Formula & Case & Theory & Remark & Ionisation energy (face with the higher vacuum level) [eV] & Ionisation energy (face with the lower vacuum level) [eV] & Electron affinity (face with the higher vacuum level) [eV] & Electron affinity (face with the lower vacuum level) [eV] & Computed band gap (counting any surface states) [eV] \\
\hline
vacuum-separated Hf0.5Zr0.5O2 (100) slab containing 6 cation planes and constructed from the antipolar orthorhombic structure (space group Pbca) & hkl for a, b, c = 10.0, 5.2, 5.1 Å, Hf and Zr on alternating planes, 1 units of 3 O exchanged for 2 N on each face, per 27 Å² cell & HSE06 on r2SCAN+rVV10 geometries & not checked against measurements; the k-mesh can miss a band edge & 7.09 & 5.63 & 3.86 & 2.40 & 3.23 \\